First-principles data

initially clean Si(100)-p(2×2) buckled-dimer surface with F at a coverage of 13.5 × 10¹⁴ cm⁻², one impact of a neutral 15 eV Ar atom, perpendicular incidence, impact site 0.1 Å from the centre of the largest hollow among the top atoms, path missing F (0.5 Å below the top) by 1.44 Å and Si (3.5 Å below the top) by 0.89 Å, slab temperature 0 K, depth origin at the host's highest atom, increasing downward; r2SCAN molecular dynamics (remark: one trajectory, not a mean); instantaneous separation r between the projectile and its nearest neighbour at 51.2 fs 2.58 Å; instantaneous separation r between the projectile and its nearest neighbour at 62.1 fs 2.20 Å; instantaneous separation r between the projectile and its nearest neighbour at 67.8 fs 2.07 Å; instantaneous separation r between the projectile and its nearest neighbour at 94.8 fs 2.53 Å; instantaneous separation r between the projectile and its nearest neighbour at 184.8 fs 2.39 Å; instantaneous separation r between the projectile and its nearest neighbour at 247.8 fs 3.04 Å